DFT results

orthorhombic Li2HgS2 in Pna2_1, orthorhombic by HSE06 → theoretical least direct gap 3.16 eV, theoretical band gap with spin-orbit coupling 3.10 eV
cubic Tl2Pd2O7 in Fd-3m, cubic by r2SCAN → magnetic moment 0.00 μB/atom
Ba3Ca5Te8 in R-3m by r²SCAN+rVV10 → density 4.70 g/cm³, energy above competing phases 36 meV/atom, cohesive energy 4.32 eV/atom
cubic perovskite SrGeO3 by r²SCAN (on a learned potential's structures, which DFT didn't relax again where its forces were small, with any size correction from that potential's own relaxations) → migration barrier for O by vacancies in all three directions 0.52 eV
orthorhombic TiS5 in Cmcm, orthorhombic by r²SCAN+D4 → density 2.82 g/cm³, energy above competing phases 105 meV/atom, states at Fermi level 0.00 per eV per atom
(10-1)-oriented monoclinic FeSiP6 surface in C2/m, monoclinic, treated as non-magnetic by r2SCAN → surface energy 1.06 J/m2
tetragonal KAgAl3 in I4mm, tetragonal by r2SCAN → magnetic moment 0.00 μB/atom
hexagonal Y3Nb2Si3 in P6_3/mcm, hexagonal by r2SCAN (remark: the magnetic order is undecided) → magnetic moment 0.04 μB/atom